Calculated properties

CsInF2Cl2 (P4/mmm)
functional: r²SCAN
remark: doubtful
hole mass (harmonic mean over directions): 2.032 m_e

beryllium cadmium zinc selenide (BeCd2ZnSe4) (#160)
functional: LDA
mean electron mass: 0.09 electron masses

TaSn3S5Se3 (Pm)
functional: rVV10
lowest optical phonon at the zone centre (negative if imaginary): 36.68 cm⁻¹

half-Heusler ScPtSb
functional: PBEsol
volume: 21 Å³ per atom

intermetallic ScAg2Zn3 (#191)
functional: vdW-DF-C09
energy of formation: -0.2 eV per atom

MoRh (P-6m2), on the lattice of RuRh
functional: WC
density of states within about 0.2 eV of the Fermi level: 0.862 states/eV per atom
mean Fermi velocity: 5.170 10⁵ m/s

nickel gallium silicide (Ni2Ga2Si) (#12)
functional: PBEsol+DMFT
largest lasting moment of a d shell in the paramagnet: 0.034 μB
largest instantaneous moment of a d shell: 0.965 μB
mass enhancement of the quasiparticles: 1.099

Sc6Sn2N (Fm-3m)
functional: LDA
volume: 19 Å³ per atom

Cd3SSeTe (#8)
functional: SevenNet-0 (machine-learned potential)
bulk modulus: 41 GPa

zirconium vanadium indium carbide (ZrV3In2C2) (#156)
functional: PET-MAD-S 1.6 (machine-learned potential)
energy of formation: -0.5 eV per atom

Cu2CdSiSSe3 (#8)
functional: PBEsol
bulk modulus: 73 GPa

CeTaSbO (#129)
functional: PBEsol
bulk modulus: 106 GPa